Calculated properties

Cs2Y2MgCdSe6 (Amm2); LDA (remark: doubtful: it includes the strain energy of another functional's geometry); formation energy -1.6 eV per atom
La3YO8 (Cm); vdW-DF-cx (remark: doubtful: it includes the strain energy of another functional's geometry); formation energy -3.1 eV per atom